Calculated properties

| crystal | space group | system | theory | result |
|---|---|---|---|---|
| Li4N6Si2Sr3 | No. 12 | at 600 K | DFT-r2SCAN | lattice thermal conductivity 1.8 W/(m K); isotopically pure lattice thermal conductivity 1.9 W/(m K); lattice thermal conductivity in 100 nm grains 1.7 W/(m K); lattice thermal diffusivity 0.60 mm²/s; isochoric heat capacity 3.09 MJ/(m³ K); heat capacity weighted anharmonic linewidth percent of frequency 5.6 |
| BBaBiO4 | No. 62 | at 600 K | DFT-r2SCAN | lattice thermal conductivity (a) 0.80 W/(m K); lattice thermal conductivity (b) 2.3 W/(m K); lattice thermal conductivity (c) 0.94 W/(m K) |